We ran r2SCAN+rVV10 on a SrTiO3-based perovskite alloy with 1 Al on the Ti sublattice and 1 F on the O sublattice per 8 formula units (most stable configuration found, fully relaxed, P1 symmetry, pseudocubic a ≤ b ≤ c) (remark: not checked against measurements; the cell is polar, so this may be a frozen ferroelectric's response; its symmetry isn't settled; omits the quantum motion that keeps real SrTiO3 non-polar; includes local shifts around the defects) and found that its ionic polarisation using formal charges is 8.4 μC/cm².

We ran HSE06 ΔSCF on r2SCAN+rVV10 geometries on a Ru atom (in C8H8O2Ru; bonded to 6 C, and to O of the surface) of the adsorbed product of the step Ru(chd)(CO)3 → Ru(chd)(CO)2* + CO (chd = 1,3-cyclohexadiene) on hydroxylated monoclinic HfO2(-111) surface (2.3 terminal OH/nm², 2.3 bridging OH/nm²) (coverage = 0.76/nm2) (remark: not checked against measurements; the product may have lower forms; less sure for a transition metal in a compound) and found that its core-level Ru 3d5/2 binding-energy shift (relative to Ru bonded to 7 C in gaseous Ru(chd)(CO)3) is -1.06 eV.

We ran ωB97M-V//ωB97X-D3(BJ) on the gas-phase dissociation BCl3(PMe3)⁺ (in loosely held pieces) → BCl3 + PMe3⁺ (remark: not checked against measurements) and found that its dissociation energy D_0 is 0.25 eV.

When a P_{i} center in wurtzite aluminium nitride (P6_3mc) (each chemical potential set to the energy per atom of the pure element) is calculated with HSE06 (remark: a lower state may be missing; an unsure finite-size correction; not checked against measurements), the formation energy at the VBM for charge state +5 is -1.34 eV.